DFT results

crystal & symmetry & functional & remark & calculated electronic band gap [eV] \\
\hline
Pt$_2$Si$_2$Zr & P4/nmm & HSE06 & - & 0.00 \\
A-site-ordered perovskite Cu$_3$DyMn$_4$O$_{12}$ & - & HSE06 & 4f levels left out & 0.00 \\
AgBa$_2$Co$_3$F$_{12}$ & C2/m & r2SCAN+U & - & 0.89 \\
ordered Sr$_{0.75}$Ca$_{0.25}$ClF & P4mm & HSE06 & - & 7.15 \\